First-principles data

Within optB88-vdW, ordered Hf₀.₂₅Zr₀.₇₅S₀.₂₅Te₁.₇₅ (P3m1, No. 156) (-0.8% (0001) biaxial strain) is found to have an average DOS within approximately ±0.4 eV of the Fermi level of 0.317 states/eV per atom.
Ni₃Ir₈ (C2/m, No. 12) (under uniaxial strain of -0.75% in the [001] direction) was studied in optB88-vdW, where its average DOS within approximately ±0.4 eV of the Fermi level equals 1.203 states/eV per atom.
CoScSiC (Pmc2₁, No. 26) was studied in BEEF-vdW, where its average DOS within approximately ±0.4 eV of the Fermi level equals 0.581 states/eV per atom.
Pd₆Te₅S (R32, No. 155) was studied in DFT-LDA, where its average DOS within approximately ±0.4 eV of the Fermi level equals 0.510 states/eV per atom.